[DFT-r2SCAN] In2Th3C (space group Cmmm, No. 65): energy of formation = -0.4 eV per atom
[DFT-HSE06] MnMg3Te4 (space group I-42m, No. 121): computed least direct gap = 3.16 eV, computed band gap with spin-orbit coupling = 3.00 eV
[r²SCAN+rVV10] GaNd4Te3 (space group P2/c, No. 13): density = 6.86 g/cm³, energy above competing phases = 0 meV/atom, states at Fermi level = 0.32 per eV per atom
[DFT-r2SCAN] NbTiC2 (space group R-3m, No. 166): resistivity at 300 K of a square wire 8 nm wide in r2SCAN, with any correction for spin-orbit coupling = 32.8 μΩ cm, Drude lifetime of the electrons at 300 K in r2SCAN, with any correction for spin-orbit coupling = 7.5 fs, phonon-limited resistivity at 77 K by Ziman's formula in r2SCAN, with any correction for spin-orbit coupling = 1.40 μΩ cm, plasma energy in r2SCAN, with any correction for spin-orbit coupling = 5.92 eV, rise of the phonon-limited resistivity with temperature at 300 K in r2SCAN, with any correction for spin-orbit coupling = 0.465 % per K, ratio of the highest to the lowest resistivity by direction in r2SCAN, with any correction for spin-orbit coupling = 1.06
[DFT-r2SCAN] Cd2SiO5 (space group Imm2, No. 44): energy of formation = -1.7 eV per atom
[DFT-r2SCAN] ilmenite-type zinc metagermanate: density = 6.24 g/cm³, energy above competing phases = 16 meV/atom, cohesive energy = 4.50 eV/atom
[DFT-r2SCAN] Heusler Co2MnSi (space group Fm-3m): net moment = 1.2 μB per atom [lab value: saturation moment per atom = 1.27 μB (ground state)]
[Boltzmann equation in PET-MAD, on a structure that the potential relaxed and DFT didn't] zinc gallium telluride (ZnGa2Te4) (space group I-4, No. 82), temperature: 300: mean lattice thermal conductivity at 300 K by the Boltzmann equation in a learned potential = 6.12 W/(m K), lattice thermal conductivity in its best direction at 300 K by the Boltzmann equation in a learned potential = 6.78 W/(m K), lattice thermal conductivity in its worst direction at 300 K by the Boltzmann equation in a learned potential = 5.79 W/(m K), ratio of the best direction's lattice thermal conductivity to the worst's at 300 K by the Boltzmann equation in a learned potential = 1.17, mean lattice thermal conductivity with one isotope of each element at 300 K by the Boltzmann equation in a learned potential = 6.29 W/(m K), mean width of the phonons, as a share of their frequency, at 300 K by the Boltzmann equation in a learned potential = 0.79 %
[DFT-r2SCAN] Ga2Zn3O6 (space group R3m, No. 160), (11-23) facet: surface energy = 1.2 J/m²
[the bands' velocities (r²SCAN, with PBEsol's spin-orbit correction)] Ni4HfP2 (space group P4_2/mnm, No. 136): plasma energy in r2SCAN, with any correction for spin-orbit coupling = 3.33 eV
[r²SCAN+rVV10] In2MnF6 (space group P-1, No. 2): energy of formation = -2.7 eV per atom
[r²SCAN-L] Ti4CN3 (space group I4/mmm, No. 139): energy of formation = -1.7 eV per atom
[DD-r²SCANH with spin-orbit coupling] V3LaO9 (space group P2_1/m, No. 11): excess of the least direct gap over the band gap by DD-r2SCANH = 0.00 eV
[an optimally tuned hybrid with spin-orbit coupling] TaCu2TlS4 (space group Ama2, No. 40): computed band gap = 2.8 eV
[DFT-r2SCAN] Sr5Li6 (space group Cmmm, No. 65): energy of formation = 0.0 eV per atom
[DFT-r2SCAN] Sm3AlO6 (space group Cmc21): density = 6.80 g/cm³, energy above competing phases = 14 meV/atom